| formula | symmetry | theory | result |
|---|---|---|---|
| C6H4CuNO2 | Fdd2 | r2SCAN+rVV10 shifted to the HSE06 gap | refractive index n along [100] at λ = 589 nm 1.98; refractive index n_b at 589 nm 2.21; refractive index n_c at 589 nm 2.06 |
| C9H14EuN3O10S3 | P-1 | r2SCAN+rVV10 | average Bader charge of N -1.27 e; average Bader charge of H 0.41 e; average Bader charge of Eu 2.22 e; average Bader charge of C 0.88 e; average Bader charge of O -1.26 e; average Bader charge of S 0.20 e |